Calculated properties

## AgFeV2O7 [P-1]
HSE06 results
high-frequency dielectric constant: 4.68
optical index n: 2.16
n_max − n_min: 0.082
reflectance in the transparent region below the gap: 0.135
electronic contribution to the polarizability: 18.6 Å³ per formula unit

## SrVOF5 [Pbcm]
HSE06 results
high-frequency dielectric constant: 2.45
optical index n: 1.56
n_max − n_min: 0.006
reflectance in the transparent region below the gap: 0.048
electronic contribution to the polarizability: 8.37 Å³ per formula unit

## Y2GeWO8 [I-4]
HSE06 results
high-frequency dielectric constant: 3.98
optical index n: 1.99
n_max − n_min: 0.057
reflectance in the transparent region below the gap: 0.110
electronic contribution to the polarizability: 17.0 Å³ per formula unit

## Nd3GaO6 [Cmc2_1]
HSE06 results
high-frequency dielectric constant: 3.78
optical index n: 1.94
n_max − n_min: 0.029
reflectance in the transparent region below the gap: 0.103
electronic contribution to the polarizability: 17.2 Å³ per formula unit

## AgInHfS4 [Imma]
r2SCAN results
high-frequency dielectric constant: 7.71
ε0 − ε∞: 13.4
optical index n: 2.78
n_max − n_min: 0.135
reflectance in the transparent region below the gap: 0.221
electronic contribution to the polarizability: 26.0 Å³ per formula unit

## Cs2S [Pnma]
HSE06 results
high-frequency dielectric constant: 3.66
optical index n: 1.91
n_max − n_min: 0.027
reflectance in the transparent region below the gap: 0.098
electronic contribution to the polarizability: 13.1 Å³ per formula unit

## rock-salt CsF
r2SCAN results
high-frequency dielectric constant: 2.27
ε0 − ε∞: 6.09
optical index n: 1.51
n_max − n_min: 0.000
reflectance in the transparent region below the gap: 0.041
electronic contribution to the polarizability: 3.87 Å³ per formula unit
observed: electronic permittivity = 2.2, refractive index = 1.48 (at 390 nm)

## Cs2Al2Sb2O7 [P-3m1]
r2SCAN results
high-frequency dielectric constant: 3.05
ε0 − ε∞: 3.55
optical index n: 1.75
n_max − n_min: 0.081
reflectance in the transparent region below the gap: 0.074
electronic contribution to the polarizability: 24.6 Å³ per formula unit

## Cu2CoSnS4 [I-42m]
r2SCAN and PBEsol+U results
high-frequency dielectric constant: 12.8
ε0 − ε∞: 1.83
optical index n: 3.58
n_max − n_min: 0.119
reflectance in the transparent region below the gap: 0.317
electronic contribution to the polarizability: 29.5 Å³ per formula unit

## NaClO4 [Pnma]
r2SCAN results
remark: has imaginary modes
high-frequency dielectric constant: 2.20
optical index n: 1.48
n_max − n_min: 0.021
reflectance in the transparent region below the gap: 0.038
electronic contribution to the polarizability: 5.21 Å³ per formula unit
frequency of the highest polar LO mode: 1224 cm-1
observed: NaClO4 (Cmcm): refractive index = 1.4617 (at 589 nm, anisotropic crystal), size of the birefringence = 0.012

## K2Mo2O7 [P-1]
HSE06 results
high-frequency dielectric constant: 3.04
optical index n: 1.74
n_max − n_min: 0.198
reflectance in the transparent region below the gap: 0.073
electronic contribution to the polarizability: 17.0 Å³ per formula unit

## RbPaF6 [Cmme]
HSE06 results
high-frequency dielectric constant: 2.09
optical index n: 1.44
n_max − n_min: 0.118
reflectance in the transparent region below the gap: 0.033
electronic contribution to the polarizability: 9.37 Å³ per formula unit